Calculated properties

When H2O2* → 2 OH* on CH3C-precovered Rh(111) (6.0 CH3C/nm²) (surface cell area 1.01 nm²) is calculated with RPBE//rev-vdW-DF2 (remark: the clean surface's value is doubtful), the TS energy shift, covered minus clean surface, gas-referenced is 0.26 eV.
We ran PBEsol on rescaled r2SCAN geometries on brittle cleavage on a (110) plane containing an interstitial hydrogen layer in InP (space group #216) (8.11 H/nm² (2 per primitive 2D cell) in the cleavage plane, charge-neutral cell, interlayer spacing of 2.09 Å at the cut, both faces terminated by In and P) (remark: not checked against measurements; the guests' form in the crystal is probably only metastable) and found that its rigid ΔW_sep per H atom (doped minus pure crystal) is -0.05 eV, its ideal cleavage strength (rigid separation, estimated at the opening where the r2SCAN stress peaks) is 13.9 GPa and its relative change in peak traction compared with the pure crystal, estimated at the r2SCAN peak opening is -2.6 %.
When O_i defect in amorphous In-Ga-Zn oxide, cation ratio In:Ga:Zn = 1:1:2 (site forming a peroxide in charge state 0, one O bonded to Zn (2.01 Å) and In (2.17 Å), the other to Zn (1.97 Å) and In (2.29 Å)) is calculated with HSE (remark: a learned potential made the glass; not checked against measurements, and a related check on crystals missed; a single hole may be bound too weakly; one site in one model; includes a lasting rearrangement of the glass), the (0/1−) thermodynamic transition level below the conduction band edge is 0.60 eV, the (1−/2−) thermodynamic transition level below the conduction band edge is 1.24 eV, the (0/1−) thermodynamic transition level above the valence band edge is 1.91 eV and the (1−/2−) thermodynamic transition level above the valence band edge is 1.27 eV.
We ran r2SCAN+rVV10 on one Ru adatom on 4% biaxially tensile-strained free-standing monolayer 1H-MoS2 with two S vacancies, one on each face, as near as they can be (at the saddle point for penetration through the sheet) (remark: the spin state depends on the k-mesh) and found that its Hirshfeld magnetic moment of Ru is 1.03 μ_B and its total magnetic moment is 2 μ_B.